Simulation summary

crystal & case & method & remark & result \\
\hline
WO2Cl adsorbed on Si-terminated tetragonal WSi2(112) & - & optB88-vdW//rev-vdW-DF2 & the same calculation in rev-vdW-DF2 missed its lab check & E$_{ad}$ (negative = bound) -4.72 eV; ΔE$_{form}$ (ref. W(s), HCl(g), H$_{2}$O(g), H$_{2}$(g)) -3.30 eV \\
Si-terminated PtSi(011) with adsorbed cyclo[CH$_{2}$CH$_{2}$CH$_{2}$CHCH] (axes b < a < c) & - & RPBE//rev-vdW-DF2 & the same calculation in rev-vdW-DF2 missed its lab check & E$_{ad}$ (negative = bound) -0.92 eV; energy of formation from CH$_{4}$(g) and H$_{2}$(g) 4.45 eV \\
AlMe3 adsorbed on bare Cu(100) & coverage 0.99 per nm², intact & rev-vdW-DF2 & the same calculation in r2SCAN+rVV10 missed its lab check; counts from the monomer, though the vapour can be largely dimers & energy of adsorption, negative when adsorption is favorable -0.99 eV \\
NbCl5 adsorbed on α-cristobalite SiO2(101) with 4.9 single silanols per nm² & coverage 0.61 per nm², intact & ωB97M-V//r²SCAN+rVV10 & the same calculation in r2SCAN+rVV10 missed its lab check & energy of adsorption, negative when adsorption is favorable -1.11 eV \\
WCl5 adsorbed on AlN(0001), with NH2 on three in four of the top Al atoms and NH3 on the rest & coverage 1.00 per nm², intact & HSE06-D3//r²SCAN+rVV10 & not checked against measurements; the slab has an unscreened polarization field; a bond of the surface opens & energy of adsorption, negative when adsorption is favorable -1.18 eV \\
acetic acid adsorbed on amorphous HfO2 with 6.7 OH per nm² & adsorbed as the whole molecule, 0.84 per square nanometre & RPBE-D3//r²SCAN+rVV10 & not checked against measurements; one small patch, and a learned potential made the glass & energy of adsorption, negative when adsorption is favorable -1.01 eV \\
GaMe3 adsorbed on fluorinated wurtzite ZnO(10-10), with 11.9 F per nm² & coverage 0.75 per nm², intact & r²SCAN+rVV10 & not checked against measurements; partly dissociated, with a bond stretched by over 18%; the surface is metastable, as it has a lower form; at best metastable, as a reacted form is lower in r2SCAN+rVV10; a bond of the surface opens & energy of adsorption, negative when adsorption is favorable -1.07 eV \\
BH$_{2}$F adsorbed on Mo(110) with an B precoverage of 23.2 nm⁻² & in-plane cell area 1.12 nm² & r²SCAN+rVV10//rev-vdW-DF2 & the same calculation in rev-vdW-DF2 missed its lab check on clean surfaces; a bond is so stretched that an adsorbate may be little more than its pieces & E$_{ad}$ (negative = bound) -1.45 eV; change in E$_{ads}$ with respect to the pristine surface (positive = less strongly bound) 0.85 eV \\
SiI$_{3}$N(C(CH$_{3}$)(NCH(CH$_{3}$)$_{2}$))(CH(CH$_{3}$)$_{2}$)(ads) on CoSi(100) with Co/Si surface termination & - & optB88-vdW//rev-vdW-DF2 & the same calculation in rev-vdW-DF2 missed its lab check; an adsorbate has partly split; a lower, chelated state may have been missed & E$_{ad}$ (negative = bound) -2.62 eV; formation energy relative to CH$_{4}$(g), NH$_{3}$(g), SiH$_{4}$(g), HI(g) and H$_{2}$(g) 1.29 eV \\
1,2,4-triazole adsorbed on bare α-MoO3(010) & coverage 0.77 per nm², intact & ωB97M-V//r²SCAN+rVV10 & - & energy of adsorption, negative when adsorption is favorable -0.39 eV \\
PF$_{3}$ adsorbed on PF$_{3}$-covered Ir(111) (initial coverage 2.9 per nm²) & in-plane cell area 1.03 nm² & optB88-vdW//rev-vdW-DF2 & the same calculation in rev-vdW-DF2 missed its lab check on clean surfaces & E$_{ad}$ (negative = bound) -2.13 eV; change in E$_{ads}$ with respect to the pristine surface (positive = less strongly bound) -0.18 eV \\
CH$_{2}$CHCCH on Al-terminated θ-CuAl$_{2}$(001) & - & rev-vdW-DF2 & this method missed its lab check & E$_{ad}$ (negative = bound) -2.65 eV; energy of formation from CH$_{4}$(g) and H$_{2}$(g) 4.25 eV \\
H$_{2}$ adsorbed on the hydroxylated (0001) surface of α-Al$_{2}$O$_{3}$, with 15.3 bridging OH groups per nm² & adsorbed as the whole molecule, 0.73 per square nanometre & HSE06-D3//r²SCAN+rVV10 & not checked against measurements & energy of adsorption, negative when adsorption is favorable -0.10 eV \\
InCl3 adsorbed on Si(100)-(2×1), with one H on each dimer atom & coverage 0.85 per nm², intact & HSE06-D3//r²SCAN+rVV10 & not checked against measurements; counts from the monomer, though the vapour can be largely dimers; at best metastable, as a reacted form is lower in r2SCAN+rVV10 & energy of adsorption, negative when adsorption is favorable -0.89 eV \\
HexSH adsorbed on hydroxylated anatase TiO2(001), with 4.7 terminal OH per nm² & adsorbed as the whole molecule, 0.78 per square nanometre & ωB97M-V//r²SCAN+rVV10 & not checked against measurements; the real surface's reconstruction is left out & energy of adsorption, negative when adsorption is favorable -0.96 eV \\
atomic I adsorbed on Mo/N-terminated β-Mo2N(001) & - & RPBE//rev-vdW-DF2 & the same calculation in rev-vdW-DF2 missed its lab check & E$_{ad}$ (negative = bound) -3.06 eV; energy of formation from HI(g) and H$_{2}$(g) -2.02 eV \\
AlH2(Me-amd) adsorbed on Al/Co-terminated CoAl(110) & Me-amd: N,N'-dimethylacetamidinate & RPBE//rev-vdW-DF2 & the same calculation in rev-vdW-DF2 missed its lab check & E$_{ad}$ (negative = bound) -2.82 eV; ΔE$_{form}$ (ref. Al(s), CH$_{4}$(g), NH$_{3}$(g), H$_{2}$(g)) 2.17 eV \\
atomic H adsorbed on bare Ge(111), with adatoms and rest atoms (2×2) & adsorbate surface density 0.60 × 10¹⁸ m⁻² & RPBE-D3//r²SCAN+rVV10 & the same calculation in r2SCAN+rVV10 missed its lab check; the gap nearly closes, so it's sensitive to the cell and method & energy of adsorption, negative when adsorption is favorable -2.43 eV; adsorption energy per half H$_{2}$ molecule consumed, free H$_{2}$ as reference -0.14 eV \\
pyridine adsorbed on GaN(0001), with OH on three in four of the top Ga atoms and H2O on the rest & adsorbed as the whole molecule, 0.95 per square nanometre & rev-vdW-DF2//r²SCAN+rVV10 & not checked against measurements; the slab has an unscreened polarization field; the surface is metastable, as it has a lower form & energy of adsorption, negative when adsorption is favorable -0.70 eV \\
atomic hydrogen on the bare W(110) surface & adsorbate surface density 0.88 × 10¹⁸ m⁻² & rev-vdW-DF2 & the same calculation in r2SCAN+rVV10 missed its lab check & energy of adsorption, negative when adsorption is favorable -3.16 eV; adsorption energy per half H$_{2}$ molecule consumed, free H$_{2}$ as reference -0.73 eV \\
OH adsorbed on bare bixbyite In2O3(111) & coverage 0.56 per nm², intact & r²SCAN+rVV10 & not checked against measurements & energy of adsorption, negative when adsorption is favorable -1.84 eV \\
RuO$_{4}$(ads) on TiN(111) with oxygen termination (1 ML, next nitrogen sites) and an H:O ratio of 1:3 in the terminating layer, H being bound to O & adsorbed as the whole molecule, 1.08 per square nanometre & rev-vdW-DF2 & not checked against measurements; partly dissociated, with a bond stretched by over 18%; an idealized termination; a bond of the surface opens & energy of adsorption, negative when adsorption is favorable -3.03 eV \\
AlMe3 adsorbed on fluorinated β-Ga2O3(010), with 2.9 terminal F and 8.7 bridging F per nm² & coverage 0.73 per nm², intact & RPBE-D3//r²SCAN+rVV10 & not checked against measurements; partly dissociated, with a bond stretched by over 18%; counts from the monomer, though the vapour can be largely dimers; the surface is metastable, as it has a lower form; at best metastable, as a reacted form is lower in r2SCAN+rVV10 & energy of adsorption, negative when adsorption is favorable -1.66 eV \\
CF4 adsorbed on hydroxylated monoclinic ZrO2(-111), with 4.5 bridging OH per nm² & coverage 0.75 per nm², intact & RPBE-D3//r²SCAN+rVV10 & not checked against measurements & energy of adsorption, negative when adsorption is favorable -0.15 eV \\